We ran r2SCAN-L on K₂NbRuO₆ (space group Fm3̄m, no. 225) and found that its density of states within about 0.2 eV of the Fermi level is 0.568 states/eV per atom.
We ran r2SCAN meta-GGA on Eu₃SnSeTe₃ (space group R3m, no. 160) and found that its formation energy is -1.59 eV per atom.
When Mg₄MnCd₃S₄Te₄ (space group Cm, no. 8) (+4.5% uniaxial strain along [010]) is calculated with TPSSh, the calculated band gap is 2.11 eV.
We ran DFT-LDA on Mg₄Ni₃In (space group P4/mmm, no. 123) (on the lattice of Mg4Pd3In) and found that its density of states within about 0.2 eV of the Fermi level is 0.527 states/eV per atom.
We ran rVV10 on Mn2CoS2O4 (space group Cm) (+0.8% uniaxial strain along [010]) and found that its magnetic moment is 0.56 μB per atom.
When NbCoAl₅ (space group P4/mmm, no. 123) is calculated with PET-OMat-S (machine-learned potential) (remark: without LO-TO splitting), the highest zone-center phonon is 369 cm⁻¹.
We ran MS-PBEl on MgYCu4 (space group F-43m) and found that its volume is 15.4 Å³ per atom.
When Cu2GaAlS4 (space group I-4) (+1.5% uniaxial strain along [110]) is calculated with HSE06 hybrid DFT (remark: doubtful: the cell may not be fully relaxed), the uniaxial stress, positive in tension is 1.579 GPa.
When LuPt₃Ge (space group P4mm, no. 99) is calculated with optB88-vdW, the density of states within about 0.2 eV of the Fermi level is 0.356 states/eV per atom.
When MgPb₃S₃Se (space group R3m, no. 160) is calculated with GGA-PBEsol, the bulk modulus is 62 GPa.
We ran DFT-LDA on S (sulphur) (space group R3̄, no. 148) (at 1.5 GPa) and found that its hole mass (harmonic mean over directions) is 2.500 m_e.
We ran r2SCAN meta-GGA on Ta₅Nb₅Mn₂ (space group Pmm2, no. 25) (Pmm2 order with 41% unlike pairs) and found that its density of states within about 0.4 eV of the Fermi level is 0.978 states/eV per atom and its energy relative to the Pmmm order is -2.842 meV/atom.
We ran r2SCAN+D3(BJ) on Pd₃S (space group Cmcm, no. 63) and found that its density of states within about 0.2 eV of the Fermi level is 0.329 states/eV per atom.
We ran SCAN+rVV10 on C₉H₁₁ClN₂O (space group P1̄, no. 2) (at 1.5 GPa) and found that its calculated band gap is 2.89 eV.
We ran AM05 on Cs₃K₂AgSb₂ (space group R3̄m, no. 166) (-3.6% biaxial strain in the (10-10) plane) (remark: doubtful) and found that its hole mass (harmonic mean over directions) is 1.059 m_e.
When Ti₂MoRh (space group Fm3̄m, no. 225) is calculated with LAK (remark: doubtful: it includes the strain energy of another functional's geometry), the formation energy is -0.50 eV per atom.
When Mn₅Pd (space group Amm2, no. 38) (on the lattice of Mn5Co) is calculated with WC, the density of states within about 0.2 eV of the Fermi level is 1.133 states/eV per atom.
We ran evGW0@r2SCAN on Ca₂AgCuS₂F₂ (space group P4̄m2, no. 115) (on the lattice of Sr2AgCuS2F2) and found that its onset of strong absorption (10 per μm) is 4.007 eV, its reflectance at 589 nm is 17.51 %, its refractive index at 589 nm is 2.435, its extinction coefficient at 589 nm is 0.095, its refractive index at 193 nm is 1.868 and its extinction coefficient at 193 nm is 1.396.
When Nb5Te4 (space group I4/m) (+2.25% shear strain between [001] and [100]) is calculated with r2SCAN meta-GGA, the density of states within about 0.2 eV of the Fermi level is 0.573 states/eV per atom, the energy relative to the unstrained cell is 2.202 meV/atom and the shear stress is 1.411 GPa.
When TiNb₂NiSi₄ (space group Pm, no. 6) is calculated with HSE06 hybrid DFT, the volume is 14.5 Å³ per atom.
We ran GW (G0W0@r2SCAN) on Hg2Be3Se3Te2 (space group Cm) (-1% uniaxial strain along [010]) and found that its calculated smallest direct gap is 1.462 eV.
When Co₅CuAl₄ (space group P4/mmm, no. 123) is calculated with r2SCAN-L, the density of states within about 0.2 eV of the Fermi level is 0.608 states/eV per atom.
We ran HSE06 hybrid DFT on Mg₂InSbO₆ (space group R3, no. 146) and found that its electron effective mass is 0.32 electron masses.
When Cr₂NiZn (space group P4/mmm, no. 123) is calculated with DFT-LDA, the magnetic moment is 0.00 μB per atom.
We ran SevenNet-l3i5 (machine-learned potential) on Cu₄Co₃IrTe₈ (space group R3̄m, no. 166) and found that its volume is 24.3 Å³ per atom.
When BaHgZn₂ (space group R3m, no. 160) is calculated with vdW-DF-cx, the density of states within about 0.2 eV of the Fermi level is 0.672 states/eV per atom and the mean Fermi velocity is 4.611 10⁵ m/s.
When FeSi2 (space group Cmce) is calculated with HSE06 hybrid DFT, the calculated band gap is 1.60 eV. Measurements on it find a band gap of 0.85 eV (β, direct, approximate).
When CuAgIrBr6 (space group R3) (+2.4% biaxial strain in the (0001) plane) is calculated with optB88-vdW (remark: doubtful: the smearing may have much effect on the result), the spin polarisation near the Fermi level is -32.92 % and the largest spin moment on one atom is 0.281 μB.
We ran GGA-PBEsol on WCrNi₆ (space group Pmm2, no. 25) (+1% uniaxial strain along [010]) and found that its magnetic moment is 0.00 μB per atom.
We ran GGA-PBEsol on Cd7BeS6Se2 (space group P3m1) (-1% biaxial strain in the (11-20) plane) and found that its electron effective mass is 0.13 electron masses.
When Ba₂Fe₂O₅ (dibarium ferrite) (space group P4/mmm, no. 123) (spins up-down-up-down) is calculated with HSE06 hybrid DFT (remark: doubtful), the calculated band gap is 1.56 eV.
We ran PBEsol+SOC on HfMn₂AsP (space group P4/nmm, no. 129) and found that its density of states within about 0.4 eV of the Fermi level is 0.639 states/eV per atom, its largest spin moment on one atom is 2.447 μB and its largest orbital moment on one atom, in size is 0.035 μB.